DFT results

HSE06 run on single nitrogen vacancy near the interface of fully strained Al0.5Ga0.5N on (0001)-oriented GaN, 6.1 Å into the GaN from interface 2, the N face, (000-1), of GaN against Al0.5Ga0.5N, at a site bonded to 4 Ga (remark: one site in one model; shallow levels aren't counted) finished: stable charge with the Fermi level at the VBM of GaN = 3 e, stable charge with the Fermi level at the CBM of GaN = -1 e
r2SCAN run on amorphous InZnO_x (In/Zn = 5/1), O atom (bonded to 4 In; 3.34 Å from the defect) at an O vacancy with one H 2.3 Å away (charge -1; as H on metal; the missing O was bonded to 1 In and 2 Zn; the metals nearest to the vacant site are Zn at 1.5 Å, Zn at 1.6 Å, In at 1.8 Å, In at 3.0 Å and In at 3.7 Å) (remark: such values missed their lab check; a learned potential made the glass; it may ionize in a larger cell; metals trap two of the electrons, and in HSE06 such forms are almost never as stable as charge +1) finished: quadrupole coupling C_Q of ¹⁷O = 2.05 MHz, field-gradient asymmetry η = 0.56
rev-vdW-DF2 run on Mo(100) with one top-layer Mo atom replaced by Rh (remark: this method missed its lab check on pure metals) finished: substitution energy (Rh taken from solid Rh, Mo returned to solid Mo) = -1.14 eV, segregation energy (from the like site 4.6 Å deep, negative if this site is favored) = -1.48 eV
harmonic transition-state theory on r²SCAN+rVV10//rev-vdW-DF2 run on the reaction SiH3CH3* → CH3* + SiH3* on Si-terminated PtSi(011) (axes b < a < c) precovered with 6.3 Cl per nm², 1.58 nm² cell (remark: the same calculation in rev-vdW-DF2 missed its lab check on clean surfaces' barriers; the surface itself rearranges; only an estimate, as no saddle converged) finished: log10 of the forward rate constant in s⁻¹ (200 °C) = -12.5, log10 of the forward rate constant in s⁻¹ (300 °C) = -8.5, log10 of the forward rate constant in s⁻¹ (400 °C) = -5.8, log10 of the backward rate constant in s⁻¹ (300 °C, per site at unit coverages) = -2.6
HSE06 + transition-state theory with a kT/h prefactor run on germanium dangling bond back-bonded to three germanium atoms near the interface of GeO2 with Ge(110), 0.8 Å into the Ge from interface 2, total charge 0, reaction: Ge• + H2 → Ge-H + H (remark: one path at one site in one model; the released atom ends up bonded, not free; not checked against measurements) finished: log10 of the zero-point-corrected forward rate per second (at 125 °C) = -1.5, log10 of the zero-point-corrected forward rate per second (at 400 °C) = 4.6, log10 of the zero-point-corrected reverse rate per second (at 125 °C) = 4.1, log10 of the zero-point-corrected reverse rate per second (at 400 °C) = 7.9
r²SCAN+rVV10 on rescaled r²SCAN geometries run on VSi2 (vanadium disilicide) (No. 180), one P atom captured by the Si monovacancy (remark: not checked against measurements) finished: log10 of the vacancies per host atom needed to trap half of the P (100 °C) = -88.5, log10 of the vacancies per host atom needed to trap half of the P (400 °C) = -49.5, log10 of the vacancies per host atom needed to trap half of the P (800 °C) = -31.4
PBEsol on r²SCAN+rVV10 geometries run on wurtzite Al0.86B0.14N(0001) capacitor with N-terminated WN(0001) electrodes under short-circuit boundary conditions, 8 cation planes thick, ordered alloy with zigzag chains of the rarer cation, NiAs-type WN strained to fit the film, abrupt single-domain model (remark: the same calculation in r2SCAN+rVV10 missed its lab check; the electrode is strained by up to 5.5%; an electrode reconstructed; includes any change in the interface's bonding) finished: change in the electron barrier on polarization switching (pointing away from the electrode minus toward it) = -0.45 eV
r²SCAN+rVV10 run on tetragonal (P42/nmc) phase of Hf0.5Zr0.5O2 with cation-site La on 12.5% of cation sites and anion-site F on 6.25% of anion sites, stress-free, one quasi-random Hf14Zr14La4O60F4 cell (remark: the tetragonal cell is distorted, and is tetragonal only on average) finished: density = 7.917 g/cm³, effective polar phonon frequency = 246 cm-1